Simulation summary

HfPdNiAl (P63mc) by r2SCAN meta-GGA -> E_form -0.73 eV/atom
CaMgTaN3 (P21/m), (100) surface plane, film 11.5 angstroms in thickness by vdW-DF2 -> conduction band minimum below the vacuum level 2.03 eV
Ni6Cu5Al (Immm), (001) surface plane, film 16.0 angstroms in thickness by r2SCAN meta-GGA -> surface energy γ 2.18 J m-2
La8SnSb3Te4 (R-3m), neutral B_i center, 32 atoms per supercell by r2SCAN meta-GGA -> D(E) averaged from about 0.4 eV below to about 0.4 eV above E_F 0.388 states/eV per atom
BaCu2Se2 (Pnma), (001) surface plane, film 21.3 angstroms in thickness by DFT (PBEsol) -> valence band maximum below the vacuum level 2.94 eV
MoCo2Ni (I-4m2), (100) surface plane, film 5.3 angstroms in thickness by DFT (PBEsol) -> E_vac − E_F 4.76 eV
ordered Ga0.5Al0.5As (P3m1), neutral Va_As center (site 2 of 6), 36 atoms per supercell by DFT (PBEsol) (remark: doubtful) -> net magnetic moment of the simulation cell (spin only) 0.249 μB, largest on-site spin moment 0.022 μB
magnesium metavanadate (MgV2O6) (C2/m) by GW (G0W0 from r2SCAN) -> theoretical band gap E_g 4.73 eV
InGa6As6Sb (Cm), Si_Ga center (site 5 of 6), 1 out of 18 by HSE06 hybrid DFT -> theoretical occupied-unoccupied gap 0.000 eV
RuO2 (Pa-3), Ir substituting for Ru, 1 in 8 by PET-OMat-S (machine-learned potential) -> ΔE_sub 0.73 eV
Ba2IrO3 (Immm), (010) surface, 6.0 Å film by HSE06 hybrid DFT (remark: doubtful: it includes the strain energy of another functional's geometry) -> surface energy γ 1.20 J m-2
KAcCl4 (P4/mmm) by HSE06 hybrid DFT -> E_form -2.52 eV/atom